We ran rev-vdW-DF2 on the band of the Mo-O stretch of O bonded to Mo (the lower in wavenumber of 2 such; one mode per cell) at the reacting site after the step O-SiMe3* + MoO2Cl2 → O-MoO2Cl* + SiMe3Cl (earlier: SiMe3(NMe2) binds at O-H and loses NMe2 as HNMe2) on Q³ α-cristobalite SiO<sub>2</sub>(101) surface (4.9 SiOH nm⁻²) (lateral cell size 1.6 nm²) (remark: the product may have lower forms) and found that its mean bond distance of the stretching bonds is 1.708 Å.